Calculated properties

CCSD(T)//ωB97X-D3(BJ) gives the electron-attachment-induced fragmentation of vapor-phase ZrFCl$_{3}$ into ZrCl$_{3}$⁻ and neutral F (remark: not checked against measurements; a ground state's spin is unsure) a thermochemical threshold energy at 0 K of 5.07 eV.
PBE0-D3(BJ)//ωB97X-D3(BJ) predicts that the gas-phase dissociative electron attachment e⁻ + GaFBr → GaBr⁻ + F (remark: not checked against measurements) has a thermochemical threshold energy at 0 K of 2.73 eV.
CCSD(T)//ωB97X-D3(BJ) predicts that the gas-phase dissociative electron attachment e⁻ + SiCl(OMe) → Si(OMe) + Cl⁻ (remark: not checked against measurements) has a thermochemical threshold energy at 0 K of 1.09 eV.
ωB97M-V//ωB97X-D3(BJ) gives the gas-phase dissociative ionization e⁻ + BBr3(OMe2) → BBr2(OMe2) + Br⁺ + 2 e⁻ (remark: not checked against measurements) a thermochemical threshold energy at 0 K of 15.82 eV.